the aqueous cleavage of the W-O bond of WO2(OH)-OWO2OH (a cluster model of WO3) by HF, 2 further explicit waters, etchant at 1 mol/L, a path on which the metal first binds the new group by ωB97M-V/SMD//B3LYP-D4 (remark: this method missed its lab check; the change with temperature is unreliable; a lower path may exist; rough, as its top isn't a saddle; the metal has fewer neighbors than in many solids, so may react far more easily than its film; the metal may hold too few waters; ωB97M-V's barriers on metals are below measured ones; forms with a further bridge, which can be much lower, were left out) -> Gibbs energy barrier at 80 °C (largest rise from the reactants or any minimum reached first) 47.4 kJ/mol, log10 of the Eyring rate per bond in s⁻¹ (80 °C, 1 mol/L of etchant) 5.9
hexagonal niobium nitride (NbN) (P-6m2, no. 187), Ni_N by r²SCAN -> Bader charge of Ni -0.82 e, magnetic moment of Ni 0 μB, relaxation volume 9.3 Å³, shortest Ni-Nb distance 2.33 Å, shortest Ni-N distance 2.92 Å
reaction W((CH3)3CN)2(N(CH3)2)2(g) → W(s) + 2 CH3C(CH2)CH3(g) + 4 HCN(g) + 5 H2(g) by ωB97M-V with measured sublimation enthalpies (remark: this method missed its lab check) -> reaction enthalpy at 298 K 6.94 eV
hydroxylated β-Ga₂O₃ substrate, (010) face, OH site density 5.8 nm^-2 (terminal) and 5.8 nm^-2 (bridging), reaction O-H* + Ta(NMe2)5 → O-Ta(NMe2)4* + HNMe2 (first ligand exchange), 1.37 nm² cell by rev-vdW-DF2//r2SCAN+rVV10 (remark: r2SCAN+rVV10 missed its lab check on barriers) -> activation barrier (from the adsorbed state) 0.39 eV, transition-state energy (relative to the separated reactants) -0.49 eV